Computed values

crystal; space group; method; result
strontium chlorapatite (Sr5(PO4)3Cl); -; r²SCAN; "electrons per atom (filled shells, P 3p) 1.0; band centre from the valence band top (filled shells, P 3p) -4.55 eV; electrons per atom (filled shells, O 2p) 5.1; band centre from the valence band top (filled shells, O 2p) -2.24 eV; electrons per atom (filled shells, Cl 3p) 5.7; band centre from the valence band top (filled shells, Cl 3p) -1.89 eV"
NaAc(CN2)2; I422; r²SCAN; "electrons per atom (filled shells, N 2p) 3.8; band centre from the valence band top (filled shells, N 2p) -2.85 eV"
Sr2AgSn; P4/mmm; r²SCAN; "electrons per atom (filled shells, Ag 4d) 9.9; band centre from the Fermi level (filled shells, Ag 4d) -4.86 eV; electrons per atom (filled shells, Sn 5s) 1.8; band centre from the Fermi level (filled shells, Sn 5s) -6.89 eV; electrons per atom (filled shells, Sn 5p) 3.6; band centre from the Fermi level (filled shells, Sn 5p) -1.52 eV"
BaLaAsO; Pmc21; r2SCAN+rVV10; "electrons per atom (filled shells, As 4s) 1.7; band centre from the valence band top (filled shells, As 4s) -9.18 eV; electrons per atom (filled shells, As 4p) 4.3; band centre from the valence band top (filled shells, As 4p) -1.16 eV; electrons per atom (filled shells, O 2p) 4.9; band centre from the valence band top (filled shells, O 2p) -3.38 eV"
Cr4CuSe8Tl; F-43m; r²SCAN; "electrons per atom (filled shells, Tl 6s) 1.3; band centre from the Fermi level (filled shells, Tl 6s) -7.13 eV; electrons per atom (filled shells, Tl 6p) 1.5; electrons per atom (filled shells, Cu 3d) 9.7; band centre from the Fermi level (filled shells, Cu 3d) -1.61 eV; electrons per atom (filled shells, Cr 3d) 4.7"
AgO8S2V; R-3; r2SCAN+U; "electrons per atom (filled shells, Ag 4d) 10; band centre from the valence band top (filled shells, Ag 4d) -1.49 eV; electrons per atom (filled shells, V 3d) 3.1; band centre from the valence band top (filled shells, V 3d) -2.13 eV; electrons per atom (filled shells, S 3p) 1.2; band centre from the valence band top (filled shells, S 3p) -7.52 eV"
Co7In14Zr9; Fm-3m; r²SCAN; "electrons per atom (filled shells, In 5p) 2.2; band centre from the Fermi level (filled shells, In 5p) -3.13 eV"
Fe6La12Sn; Im-3; r²SCAN; "electrons per atom (filled shells, La 5d) 2.3; band centre from the Fermi level (filled shells, La 5d) -1.43 eV; electrons per atom (filled shells, La 4f) 0.1; band centre from the Fermi level (filled shells, La 4f) -1.12 eV; electrons per atom (filled shells, Fe 3d) 6.8; band centre from the Fermi level (filled shells, Fe 3d) -2.22 eV"
Na2RuH2F8; C2/m; r²SCAN; "electrons per atom (filled shells, Ru 4d) 5.6; band centre from the valence band top (filled shells, Ru 4d) -4.00 eV; electrons per atom (filled shells, H 1s) 0.3; band centre from the valence band top (filled shells, H 1s) -8.49 eV; electrons per atom (filled shells, F 2p) 5.6; band centre from the valence band top (filled shells, F 2p) -4.80 eV"
Co8N; Fm-3m; r²SCAN; "electrons per atom (filled shells, Co 3d) 7.7; band centre from the Fermi level (filled shells, Co 3d) -2.86 eV; electrons per atom (filled shells, N 2p) 4.3; band centre from the Fermi level (filled shells, N 2p) -7.16 eV"
Bi2Nb2O12PbSrTi; I4mm; r²SCAN; "electrons per atom (filled shells, Pb 6s) 1.9; band centre from the valence band top (filled shells, Pb 6s) -5.41 eV; electrons per atom (filled shells, Pb 6p) 0.8; band centre from the valence band top (filled shells, Pb 6p) -3.37 eV; electrons per atom (filled shells, Bi 6s) 1.8; band centre from the valence band top (filled shells, Bi 6s) -9.31 eV"
NpPuN3; C2/m; r²SCAN; "electrons per atom (filled shells, Np 6d) 1.8; band centre from the Fermi level (filled shells, Np 6d) -3.93 eV; electrons per atom (filled shells, Np 5f) 3.7; band centre from the Fermi level (filled shells, Np 5f) -1.70 eV; electrons per atom (filled shells, Pu 6d) 1.6; band centre from the Fermi level (filled shells, Pu 6d) -3.47 eV"
Ag2Sn3Sr2; Cmcm; r²SCAN; "electrons per atom (filled shells, Ag 4d) 9.8; band centre from the Fermi level (filled shells, Ag 4d) -4.76 eV; electrons per atom (filled shells, Sn 5s) 1.6; band centre from the Fermi level (filled shells, Sn 5s) -7.25 eV; electrons per atom (filled shells, Sn 5p) 3.4; band centre from the Fermi level (filled shells, Sn 5p) -2.08 eV"
YMO (YMnO3); P63cm; r2SCAN+U; "electrons per atom (filled shells, Y 4d) 1.2; band centre from the valence band top (filled shells, Y 4d) -3.21 eV; electrons per atom (filled shells, Mn 3d) 4.9; band centre from the valence band top (filled shells, Mn 3d) -3.15 eV; electrons per atom (filled shells, O 2p) 5.0; band centre from the valence band top (filled shells, O 2p) -2.67 eV"
Cl4HRb5; Immm; r2SCAN+rVV10; "electrons per atom (filled shells, Rb 4p) 6.0; band centre from the valence band top (filled shells, Rb 4p) -10.34 eV; electrons per atom (filled shells, H 1s) 1.6; band centre from the valence band top (filled shells, H 1s) -0.21 eV; electrons per atom (filled shells, Cl 3p) 5.8; band centre from the valence band top (filled shells, Cl 3p) -2.53 eV"
CsNp2Se6; C2/m; r2SCAN+rVV10; "electrons per atom (filled shells, Cs 5p) 6.0; band centre from the Fermi level (filled shells, Cs 5p) -9.19 eV; electrons per atom (filled shells, Np 6d) 2.2; electrons per atom (filled shells, Np 5f) 4.1; band centre from the Fermi level (filled shells, Np 5f) -0.86 eV; electrons per atom (filled shells, Se 4p) 4.4"
SmNiGe; Pnma; r²SCAN; "electrons per atom (filled shells, Ge 4p) 3.1; band centre from the Fermi level (filled shells, Ge 4p) -2.58 eV"
In3Pt12Zn; P4/mmm; r²SCAN; "electrons per atom (filled shells, In 5p) 2.1; band centre from the Fermi level (filled shells, In 5p) -4.73 eV"
Al4LaMn; Pmma; r²SCAN; "electrons per atom (filled shells, La 5d) 2.4; band centre from the Fermi level (filled shells, La 5d) -2.39 eV; electrons per atom (filled shells, La 4f) 0.2; band centre from the Fermi level (filled shells, La 4f) -1.37 eV; electrons per atom (filled shells, Mn 3d) 6.0; band centre from the Fermi level (filled shells, Mn 3d) -2.25 eV"
CdCl5K2Rb; Immm; r2SCAN+rVV10; "electrons per atom (filled shells, Rb 4p) 6.0; band centre from the valence band top (filled shells, Rb 4p) -9.07 eV; electrons per atom (filled shells, K 3p) 6.0; band centre from the valence band top (filled shells, K 3p) -11.50 eV; electrons per atom (filled shells, Cd 4d) 10; band centre from the valence band top (filled shells, Cd 4d) -6.54 eV"
ClFLi2; P4/nmm; r²SCAN; "electrons per atom (filled shells, Cl 3p) 5.7; band centre from the valence band top (filled shells, Cl 3p) -0.93 eV; electrons per atom (filled shells, F 2p) 5.8; band centre from the valence band top (filled shells, F 2p) -3.36 eV"
Ni3Pd3S8; R-3m; r²SCAN; "electrons per atom (filled shells, Ni 3d) 8.5; band centre from the Fermi level (filled shells, Ni 3d) -3.01 eV; electrons per atom (filled shells, Pd 4d) 8.8; band centre from the Fermi level (filled shells, Pd 4d) -3.60 eV; electrons per atom (filled shells, S 3p) 4.5; band centre from the Fermi level (filled shells, S 3p) -4.43 eV"
AlCu4Ga3Se8; P1; r²SCAN; "electrons per atom (filled shells, Cu 3d) 9.8; band centre from the valence band top (filled shells, Cu 3d) -1.81 eV; electrons per atom (filled shells, Ga 4s) 1.1; band centre from the valence band top (filled shells, Ga 4s) -7.90 eV; electrons per atom (filled shells, Ga 4p) 1.7; electrons per atom (filled shells, Al 3p) 1.6"
LaIrIn4Ga; P4/mmm; r²SCAN; "electrons per atom (filled shells, Ga 4p) 1.9; band centre from the Fermi level (filled shells, Ga 4p) -2.36 eV"
Br5FHg3; P-1; r2SCAN+rVV10; "electrons per atom (filled shells, Hg 5d) 9.9; band centre from the valence band top (filled shells, Hg 5d) -5.60 eV; electrons per atom (filled shells, Br 4p) 5.5; band centre from the valence band top (filled shells, Br 4p) -1.48 eV; electrons per atom (filled shells, F 2p) 5.7; band centre from the valence band top (filled shells, F 2p) -3.19 eV"
F6Ge2Mn; C2/c; r2SCAN+U; "electrons per atom (filled shells, F 2p) 5.6; band centre from the valence band top (filled shells, F 2p) -4.34 eV"
Ga2Ti2V; P4/mbm; r²SCAN; "electrons per atom (filled shells, Ti 3d) 2.9; band centre from the Fermi level (filled shells, Ti 3d) -1.55 eV; electrons per atom (filled shells, V 3d) 3.8; band centre from the Fermi level (filled shells, V 3d) -1.51 eV; electrons per atom (filled shells, Ga 4s) 1.1; band centre from the Fermi level (filled shells, Ga 4s) -6.95 eV"
Al3Cu12Ge; P4/mmm; r²SCAN; "electrons per atom (filled shells, Cu 3d) 9.7; band centre from the Fermi level (filled shells, Cu 3d) -3.51 eV; electrons per atom (filled shells, Al 3p) 2.7; band centre from the Fermi level (filled shells, Al 3p) -4.14 eV; electrons per atom (filled shells, Ge 4s) 1.6; band centre from the Fermi level (filled shells, Ge 4s) -9.17 eV"
BaCu6P4; I4/mmm; r²SCAN; "electrons per atom (filled shells, Ba 5p) 6.0; band centre from the Fermi level (filled shells, Ba 5p) -13.54 eV; electrons per atom (filled shells, Cu 3d) 9.7; band centre from the Fermi level (filled shells, Cu 3d) -3.37 eV; electrons per atom (filled shells, P 3p) 4.3; band centre from the Fermi level (filled shells, P 3p) -3.72 eV"
BaIrMgO6; P312; r²SCAN; "electrons per atom (filled shells, Ba 5p) 5.9; band centre from the valence band top (filled shells, Ba 5p) -10.94 eV; electrons per atom (filled shells, Ir 5d) 5.6; band centre from the valence band top (filled shells, Ir 5d) -6.52 eV; electrons per atom (filled shells, O 2p) 4.9; band centre from the valence band top (filled shells, O 2p) -2.77 eV"
AuLa2Rh4Sb3; P-4m2; r²SCAN; "electrons per atom (filled shells, Au 5d) 9.6; band centre from the Fermi level (filled shells, Au 5d) -4.69 eV; electrons per atom (filled shells, Sb 5s) 1.5; band centre from the Fermi level (filled shells, Sb 5s) -10.26 eV; electrons per atom (filled shells, Sb 5p) 3.3; band centre from the Fermi level (filled shells, Sb 5p) -3.82 eV"
OsAsSe; P21/c; r²SCAN; "electrons per atom (filled shells, Se 4p) 4.1; band centre from the valence band top (filled shells, Se 4p) -4.62 eV"